Calculated properties

Crystal, Space group, System, Method, Remark, Electron affinity χ [eV], experimental value
hafnium disulphide, No. 194, "freestanding sheet, 1L", rev-vdW-DF2, -, 6.00, -
InGaP2(11-20) slab, No. 156, thickness t = 8.0 Å, LAK, -, 3.60, -
WSSe, -, "substitutional chromium on the tungsten site in a sheet, x_Cr = 14.3%", DFT-PBEsol, doubtful, 3.72, -
Ge2Si(100) slab, No. 119, H-capped slab of thickness 4.0 Å, DFT-PBE, -, 3.00, -
caesium oxide(11-20) slab, No. 166, thickness t = 8.5 Å, HSE06@PBE, -, 1.26, Cs2O (R-3m): electron affinity 0.6 eV (n-type)
Cu2InAlO4(11-20) slab, No. 166, thickness t = 7.7 Å, DFT-r2SCAN, -, 3.97, -
zinc-blende gallium(III) nitride(110) slab, -, thickness t = 7.9 Å, DFT (LDA), -, 4.52, "GaN (wurtzite, P63mc): electron affinity 4.1 eV (298 K)"
BePdF6(11-20) slab, No. 148, thickness t = 12.0 Å, DFT (LDA), -, 9.29, -
copper(I) oxide(111) slab, No. 224, thickness t = 12.4 Å, DFT-PBE, -, 4.29, Cu2O (Pn-3m): electron affinity 3.1 eV (approximate value)
2H β-gallium(II) selenide, -, "freestanding sheet, 2-layer", MS2, -, 3.74, GaSe (phase not stated): electron affinity 3.35 eV
CdZnS2(11-20) slab, No. 156, thickness t = 7.9 Å, MS2, -, 3.76, -
SrMg2N2(11-20) slab, No. 164, thickness t = 7.3 Å, DFT-PBE, -, 2.70, -
molybdomenite (lead selenite), -, "freestanding sheet, 2-layer", HSE06@PBE, -, 2.34, -
BiSbTe3, No. 160, "freestanding sheet, 1L", LDA+SOC, -, 4.94, -
indium(III) oxide(0001) slab, No. 152, thickness t = 7.4 Å, AM05, -, 5.87, In2O3 (Ia-3): electron affinity 4.5 eV
In3P2Sb, I-4m2, "(100) surface, 4.3 Å film", HSE06+D3(BJ), -, 3.31, -
LiVO2(11-20) slab, No. 166, thickness t = 8.3 Å, DFT-r2SCAN, -, 3.02, -
ZrS2, P63/mmc, "sheet, 2 layers", vdW-DF, -, 5.88, -
SiGe(010) slab, No. 8, H-capped slab of thickness 7.9 Å, BLYP, -, 3.14, -
diamond (carbon), -, "(111) surface, H-capped slab of thickness 4.1 Å", DFT-HSE06, -, 0.94, -
Al2TeSe, No. 160, "freestanding sheet, 3-layer", r²SCAN+rVV10, doubtful, 3.77, -
titanium trisulfide, No. 11, "freestanding sheet, 2-layer", r²SCAN+D3(BJ), -, 5.07, -
MgZn3O4(11-20) slab, No. 156, thickness t = 4.9 Å, PBEsol+D3(BJ), -, 3.75, -
germanium carbide, No. 187, "freestanding sheet, 3-layer", DFT (LDA), -, 3.85, -